Computed values

According to DFT (PBEsol), a Pd substitutional on Pt (Pd_Pt) (next to 3 Ni and 9 Pt) in rhombohedral NiPt3Co3 (space group R3m, No. 160) (doped with 16.7% palladium) has a density of electronic states g(E) within roughly 0.4 eV on either side of the Fermi level of 1.179 states/eV per atom, a spin polarization near the Fermi level of -54.65 %, a total spin moment ms of the cell of 13.78 μ_B and a max. atomic spin moment ms of 1.939 μ_B.

According to MS1, tetragonal Ni3Co2Si10 (space group I4/mmm, No. 139) has a density of electronic states g(E) within roughly 0.4 eV on either side of the Fermi level of 0.162 states/eV per atom.